Computed values

Calculations on Cs2CaF4 (I4/mmm, tetragonal) with r2SCAN+rVV10 yield an elastic shear modulus of 17 GPa and a Young's modulus of 44 GPa.
With r²SCAN, we obtain for MnFe3Co4 (Im-3m, cubic) a computed energy gap of 0.0 eV.
Calculations on Ba2CaP2 (P21/c, monoclinic) with DD-r2SCANH with spin-orbit coupling yield a computed energy gap of 2.5 eV.
With TASK, we obtain for CuTaO3 (C2/m, monoclinic) a computed E_g,dir^TASK − E_g,fund^TASK of 0.04 eV.
Calculations on Sc6Ga2O (Fm-3m, cubic) with r2SCAN+rVV10 yield a net magnetization of 0.4 μ_B/atom.
Calculations on the GeMo2O8(010) surface (P2/c, monoclinic) with r²SCAN yield a surface energy of 0.1 J/m².
With r²SCAN, we obtain for the ZrVFe(010) surface (Amm2, orthorhombic) a surface energy of 2.3 J/m².
Calculations on Hf4NiGe4 (C2/m, monoclinic) with r²SCAN yield a minimum site-exchange energy of two unlike atoms of 1.47 eV.
With r²SCAN, we obtain for Ag8Hg3RhGe4Te8S8 (P1) an incompressibility of 47 GPa.
Calculations on the point defect Mo_Ho in KHoO2 (R-3m, rhombohedral) with the study of a defect in HSE06 (with r2SCAN's lattice and size correction) (remark: 4f levels left out) yield a donor level below the CBM (HSE06) of 2.49 eV, a defect acceptor ionization energy E_A − E_V calculated with HSE06 of 5.33 eV and a depth of the deepest CTL from the closest band edge (HSE06 hybrid functional) of 2.49 eV.
With r2SCAN+rVV10, we obtain for FeNbTe3 (P21/m, monoclinic) an energy of exfoliation of 20.97 meV Å⁻².
With r²SCAN, we obtain for the TiRe(211) surface (Pm-3m, cubic) a work function Φ of 4.1 eV.